Simulation summary

We ran r²SCAN on a neutral arsenic vacancy in Cu2YAs2 (P-3m1, no. 164) (30-atom simulation cell) and found that its density of states within about 0.4 eV of the Fermi energy is 0.344 states/eV per atom.
When sulfur on the nitrogen site (site 2 of 2) in NbTaN (Cm, no. 8) (16.7% S doping) is calculated with LDA, the density of states within about 0.4 eV of the Fermi energy is 0.506 states/eV per atom.
We ran HSE06 on Co8Ni (I4/mmm) and found that its density of states within about 0.4 eV of the Fermi energy is 0.417 states/eV per atom, its spin polarisation near the Fermi level is -60.25 % and its maximum atom-resolved spin moment is 1.993 μ_B.
When gold on the copper site in Cu4AgTi (F-43m, no. 216) (1 out of 16) is calculated with vdW-DF-cx, the density of states within about 0.4 eV of the Fermi energy is 0.616 states/eV per atom.
When a neutral sulfur-on-nickel antisite defect (site 1 of 2) in GaNi2S3 (Cc, no. 9) (36-atom simulation cell) is calculated with HSE06, the density of states within about 0.4 eV of the Fermi energy is 0.394 states/eV per atom.
When L12 Pt3Ag (Pm-3m) is calculated with WC, the density of states within about 0.4 eV of the Fermi energy is 0.899 states/eV per atom.
We ran HISS on Al5Mn (P21/m, no. 11) and found that its density of states within about 0.4 eV of the Fermi energy is 0.323 states/eV per atom.
When a neutral gallium-on-scandium antisite defect (next to 2 Ga, 1 Se and 3 Te) in GaSc4Te2Se (P2/m, no. 10) (32-atom simulation cell) is calculated with HSEsol, the density of states within about 0.4 eV of the Fermi energy is 0.298 states/eV per atom.
We ran GGA-PBEsol on a neutral oxygen vacancy in W4BaO12 (Im-3m, no. 229) (34-atom simulation cell) and found that its density of states within about 0.4 eV of the Fermi energy is 0.250 states/eV per atom.
When molybdenum on the vanadium site in RhVNb2 (P42/mmc, no. 131) (1 out of 8) is calculated with r2SCAN+SOC, the density of states within about 0.4 eV of the Fermi energy is 0.955 states/eV per atom.
When ZnSc2Y (P4mm, no. 99) is calculated with vdW-DF2, the density of states within about 0.4 eV of the Fermi energy is 1.429 states/eV per atom.
We ran r2SCAN+rVV10 on V substituting for Zr in 1T-ZrTe2 (P-3m1) (1 in 9) and found that its density of states within about 0.4 eV of the Fermi energy is 0.309 states/eV per atom, its spin polarisation near the Fermi level is 30.50 %, its total spin moment ms of the cell is 2.091 μ_B and its maximum atom-resolved spin moment is 2.095 μ_B.